Within PBE, the (101̄0) surface plane of hexagonal HfN in P6₃/mmc, No. 194 (t_film = 13.6 Å) is found to have a work function of 3.8 eV. In experiments on HfN (Fm-3m), the work function is 3.7 eV.